Ag₂BrCl₃Cs₃I in I-4m2, No. 119 / HSEsol (remark: doubtful: it includes the strain energy of another functional's geometry) / Cs₃Ag₂Cl₃Br₂–Cs₃Ag₂Cl₃I₂ mixing energy (I4/mmm endmembers as reference): -1.855 meV per atom